Simulation summary

gaseous Ir(EtCp)2 (name: bis(ethylcyclopentadienyl)iridium) was studied in G0W0@ωB97X-D3(BJ)//ωB97X-D3(BJ) (remark: not checked against measurements), where its electron binding energy of occupied level 25, numbered downward from the highest with degenerate levels taken together equals 20.2 eV, its electron binding energy of occupied level 26, numbered downward from the highest with degenerate levels taken together equals 22.2 eV, its electron binding energy of occupied level 27, numbered downward from the highest with degenerate levels taken together equals 24.5 eV and its electron binding energy of occupied level 28, numbered downward from the highest with degenerate levels taken together equals 26.8 eV. Within r²SCAN on r²SCAN+rVV10 geometries, the reaction Si-O + HCl → Si-Cl + H-O of one molecule with one Si-O bond in non-crystalline Hf2Si2O5N2 (at the bond site of the lowest-energy saddle point identified) (remark: barely checked against measurements; a learned potential made the glass; probably about 0.2 eV too low, to judge by coupled cluster on molecules; the search is unsure in glasses with a metal; the molecule may have easier ways to react; the attacked bond doesn't fully break; a higher saddle may lie on the way; includes the molecule's move from another atom, where it may react more easily) is found to have an Ea (from the molecule's lowest state next to the bond) of 0.39 eV. CH3O adsorbed on the (111) face of rhodium with an existing adlayer of 1.9 EtCp/nm² (1.57 nm² surface supercell) was studied in RPBE//rev-vdW-DF2 (remark: the same calculation in rev-vdW-DF2 missed its lab check on clean surfaces), where its formation energy relative to CH4(g), H2O(g) and H2(g) equals 2.04 eV. The reaction Mg-O-H* + TiCl4 → Mg-O-TiCl3* + HCl (next cycle's ligand exchange; following O-H* + MgCp2 → O-Mg(C5H5)* + CpH and then O-Mg(C5H5)* + H2O → O-Mg(OH)* + CpH; the grafted Mg is bonded to two O and one OH of the surface) on low-cristobalite SiO2(101) carrying 4.9 single (Q³) SiOH groups per 100 Å² (1.63 nm² surface cell) was studied in HSE06-D3(BJ)//r²SCAN+rVV10 (remark: not checked against measurements; the reference surface relaxed to a lower form; the starting fragment isn't quite the equation's), where its reaction energy after byproduct desorption, relative to the separated reactants equals -0.62 eV, its reaction energy from separated reactants to separated products at the most favorable site found equals -0.73 eV, its energy of reaction with all products still adsorbed, relative to the isolated reactants equals -1.03 eV and its desorption energy of the gaseous byproduct equals 0.41 eV. a regular As-As bond with added N near the interface of Al2O3 on As-terminated In0.5Ga0.5As(001) (top interface Al2O3/In0.5Ga0.5As(001) with As termination, no. 1, 1.2 Å on the In0.5Ga0.5As side) was studied in HISS (remark: one site in one model; includes a wider rearrangement of the stack; not checked against measurements), where its passivation energy referenced to molecular N2 (negative = exothermic, EF at mid-gap of In0.5Ga0.5As) equals 1.31 eV and its ΔEr of passivation by NH3 releasing 3/2 H2 (ΔEr < 0 exothermic), EF = midgap of In0.5Ga0.5As equals 2.54 eV. the decomposition of Co(CO)2* to Co(CO)* + CO* on the (110) face of CoAl terminated by both aluminum and cobalt and carrying 13.2 Al adatoms per square nanometer (0.91 nm² surface supercell) was studied in RPBE//rev-vdW-DF2 (remark: this method puts whole depositions too far uphill), where its energy change of the surface reaction, each species adsorbed on its own equals -0.12 eV. the gas-phase ion-pair formation e⁻ + MoCl2(PMe3) → MoCl(PMe3)⁺ + Cl⁻ + e⁻ was studied in CCSD(T)//ωB97X-D3(BJ) (remark: not checked against measurements), where its 0 K thermochemical threshold energy equals 7.04 eV. Within DD-r²SCAN, a titanium–beryllium defect pair (TiAl–BeAl) in wurtzite AlN (lowest-energy structure taken separately for each charge) (remark: not checked against measurements) is found to have a min eig(Pij), elastic dipole tensor, q = -1, EF − E_VBM = 0 (positive for expansion) of -9.1 eV, an elastic dipole tensor, middle principal component, q = -1, EF at VBM, positive if the defect expands the lattice of 6.2 eV and a maximum eigenvalue of the elastic dipole tensor Pij for q = -1 and EF = E_VBM (positive = expansive) of 8.1 eV. Within DFT-r2SCAN, a phosphorus atom occupying an oxygen lattice site (PO) in zincite (ZnO) (total spin moment of 0 μB in the +1 charge state and 1 μB in the 0 charge state) (remark: one charge is never the lowest (negative U); the spin is unsure; a lower electronic state was found; one vibration describes it poorly; such barriers missed their lab check, and real ones can be far lower) is found to have a classical barrier to electron trapping by the defect in charge state +1, from configuration-coordinate curves of 0.39 eV and a classical thermal barrier for hole capture from the 1D configuration-coordinate model, starting charge state 0 of 0.14 eV. the gas-phase protolysis ZrH3Cl + H2 → ZrH4 + HCl was studied in ωB97X-D3(BJ), where its R_Zr–Cl (reacting bond in reactant 1) equals 2.31 Å, its Mayer bond order of the first reactant's reacting zirconium–chlorine bond equals 1.12, its first reactant's Hirshfeld charge on zirconium equals 0.70 e, its H-H bond length (reacting bond, second reactant) equals 0.76 Å and its Mayer bond order of the reacting H–H bond in the second reactant equals 1.00. Within DD-RSH-CAM, a cerium atom occupying an aluminum lattice site (CeAl) in GaAl7N8 in No. 8 (chemically ordered alloy, 4b site, 4 N neighbors, mean bond length 1.89 Å) (remark: not checked against measurements) is found to have a 300 K emission peak width (FWHM) for capture of a VBM hole by the 0 charge state of 0.66 eV. Within PBEsol with spin–orbit coupling + Landauer transport, Ta at the Σ3(111)[1-10] coherent twin boundary in fcc Ir (Ir-site substitution, solute areal density 1.3 nm⁻²) (remark: the same calculation in r2SCAN missed its lab check on pure metals' clean boundaries; may not be converged) is found to have an additional specific resistance due to the solute of 0.081 fΩ m², a specific resistance of 0.218 fΩ m², a mean electron reflectance of 28.4 % and a Landauer–Büttiker conductance per unit area of 1.299 ×10¹⁵ S/m². In single adatom on anatase TiO2 (101), no adsorbates was studied in HSE06+D3(BJ)//r²SCAN+rVV10 (remark: the same calculation in r2SCAN+rVV10 missed its lab check on metal adatoms; the program warned about an electronic state), where its Ead, free-atom reference (negative for exothermic adsorption) equals -2.246 eV. Within DFT-HSE06, a nitrogen–boron defect pair (NC–BC) in cubic diamond (C) (charge -1, spin 1/2, about Cs symmetry, nucleus: N with 2 C at 1.45 Å and 1 B at 1.52 Å, part of the defect, 2.0 Å from the atom with the most spin) is found to have a p contribution to the site's PAW-sphere spin magnetisation of 0.149 electrons. A C atom (in C2H5; bonded to 2 H and C, and to Pd of the surface; one of 2 alike) of reacted GaEt3 (split into C2H5Ga (on Pd) and 2 × C2H5 (on Pd)) on pristine Pd(111) (at a coverage of 0.95/nm²) was studied in r²SCAN on r²SCAN+rVV10 geometries (remark: other products may be lower), where its ground-state Bader charge of C equals -0.07 e, its Bader atomic charge q(C) in the core-hole final state, hole charge counted equals -1.05 e, its increase in the adsorbate's Bader electron population with the core hole (an overestimate of the charge transfer) equals 0.85 and its peak-to-peak variation of the initial-state carbon 1s shift among like atoms equals 0.06 eV. C6H5NH2 adsorbed on bare Ru(10-10) (1.09 intact molecules per nm²) was studied in rev-vdW-DF2 (remark: the same calculation in r2SCAN+rVV10 missed its lab check), where its adsorption energy (negative if bound) equals -2.94 eV. A surface Zr atom (bonded to 6 O, and to C of the adsorbate; 0.9 Å below the adsorbate-free surface's top heavy atom) beside intact adsorbed GaEt3 on ZrO2(-111) (monoclinic, clean surface) (at a coverage of 0.75/nm²) was studied in HSE06 ΔSCF on r²SCAN+rVV10 geometries (remark: its lab check passed, but had no case like this; its calibration, in a metal, may not carry over; less sure for a transition metal in a compound), where its Zr 3d5/2 binding energy (referenced to the vacuum level of the adsorbate-free surface, calibrated to one measured line) equals 186.82 eV. an O vacancy near the interface of amorphous HfO2 on amorphous Al2O3 (4.1 Å into the amorphous HfO2 from interface 1, at a site bonded to 3 Hf) was studied in TASK (remark: one site in one model; shallow levels aren't counted; a lower structure may be missing), where its stable charge state at the a-HfO2 VBM equals 2 e and its stable defect charge for the Fermi level at the bottom of the conduction band of amorphous HfO2 equals -2 e. An O atom (bonded to 1 Ga and 2 Zn; 3.66 Å from the defect) at an O vacancy (charge +2; the missing O was bonded to 1 Ga and 3 Zn; nearest metals Ga at 2.1 Å, Zn at 2.2 Å, Zn at 2.3 Å, Zn at 2.4 Å and Zn at 3.7 Å) in amorphous oxide of Ga and Zn in the atomic ratio 1:1 was studied in LAK on r²SCAN geometries (remark: such values missed their lab check; a learned potential made the glass), where its electric quadrupole coupling constant C_Q of the O-17 nucleus equals 5.32 MHz. Within DFT-r2SCAN, an O atom (bonded to 2 Ga and 1 Zn; 3.49 Å from the defect) at interstitial H (charge -1; as a hydroxyl; nearest metals Zn at 2.5 Å, Ga at 2.5 Å, Ga at 2.6 Å, Ga at 2.6 Å and Ga at 2.8 Å) in amorphous Ga-Zn oxide (Ga:Zn = 5:1) (remark: such values missed their lab check; a learned potential made the glass; metals trap two of the electrons; the sign means little, as η is near 1) is found to have an electric quadrupole coupling constant C_Q of the O-17 nucleus of 4.94 MHz and a ηQ of 0.99. Within DFT (LDA), perovskite SrTiO3 with 1 Ca for Sr and 1 Hf for Ti in 8 formula units (one quasi-random cell, stress-free, space group P1, pseudocubic axes a ≤ b ≤ c, single domain at 0 K and fixed strain) (remark: the same calculation in r2SCAN+rVV10 missed its lab check; the perovskite cell's tilts and polarity may come from its cation order; seems to include a switch that may be irreversible; the cell is polar, so this may be a frozen ferroelectric's response; omits the quantum motion that keeps real SrTiO3 non-polar) is found to have an effective dielectric constant along the c axis over a ±1 MV/cm field range of 181, a polarization change ΔP from 0 to 1 MV/cm along the stiffer of the ±c directions of 11.79 μC cm⁻², an electrostatic energy density stored under a c-axis field of 1 MV/cm in the stiffer sense of 4.46 J/cm³, a change in c-axis polarization on applying 1 MV/cm along c with the softer polarity of 20.14 μC cm⁻² and a Wst at 1 MV/cm (field along the softer of ±c) of 6.18 J/cm³. A free-standing 2.99 nm thick (111) film of HfN in Fm-3m (23 atomic layers, both faces Hf-terminated, 300 K, current along [10-1], by projection on atomic spheres) was studied in DFT-r2SCAN (remark: a slightly lower magnetic state may exist), where its relative contribution of atomic layer 1 from the top (hafnium) to the ballistic conductance equals 14.8 %, its relative contribution of atomic layer 2 from the top (nitrogen) to the ballistic conductance equals 0.8 %, its relative contribution of atomic layer 3 from the top (hafnium) to the ballistic conductance equals 2.5 %, its relative contribution of atomic layer 4 from the top (nitrogen) to the ballistic conductance equals 1.1 %, its relative contribution of atomic layer 5 from the top (hafnium) to the ballistic conductance equals 6.6 % and its relative contribution of atomic layer 6 from the top (nitrogen) to the ballistic conductance equals 1.3 %. a single Au adatom at a close-packed step on the V(110) surface was studied in RPBE (remark: the same calculation in r2SCAN+rVV10 missed its lab check on barriers), where its step-edge diffusion barrier (hopping along the step's foot) equals 0.261 eV. Within RPBE on rescaled r²SCAN geometries, a freestanding (100) thin film (t = 1.75 nm) of CoSi in No. 198 (32 atomic layers thick, Co/Si termination on both sides, each cut 0.87 Å above the adjacent Co/Si layer, ordered N adsorption on the top side at a coverage of 5.2 atoms/nm²) (remark: functionals differ widely on its moments) is found to have a maximum atomic magnetic moment of 0.48 Bohr magnetons, a minimum local magnetic moment (negative if antiparallel to the largest) of -0.14 Bohr magnetons and a sum of local magnetic moments per 33-atom cell of 0.87 Bohr magnetons.